[WC] L12 CuAu3(1 1 1) surface, thickness t = 4.6 Å (remark: doubtful: it includes the strain energy of another functional's geometry): surface formation energy = 1.05 J m⁻²
[rSCAN] Al2AsP(11-20) surface in P3m1, thickness t = 3.9 Å (remark: doubtful: it includes the strain energy of another functional's geometry): surface formation energy = 0.71 J m⁻²
[LDA] MoWTa(0 1 0) surface in Fmm2, thickness t = 6.9 Å (remark: doubtful: it includes the strain energy of another functional's geometry): surface formation energy = 3.52 J m⁻²
[PBEsol] CuAl4 in I4/m, (001) surface, 5.9 Å film: surface formation energy = 1.11 J m⁻²
[WC] zincblende indium antimonide(1 1 0) surface in F-43m, thickness t = 11.7 Å (remark: doubtful: it includes the strain energy of another functional's geometry): surface formation energy = 0.44 J m⁻²
[rigid-ion Morse (force field)] γ-lithium aluminate(0 0 1) surface, thickness t = 4.7 Å: surface formation energy = 2.00 J m⁻²
[MACE-MPA-0 (machine-learned potential)] ilmenite-type cadmium metastannate(0001) surface, thickness t = 19.7 Å: surface formation energy = 0.63 J m⁻²
[PBEsol] NiCoSi4(1 0 0) surface in P4/nmm, thickness t = 5.6 Å: surface formation energy = 1.82 J m⁻²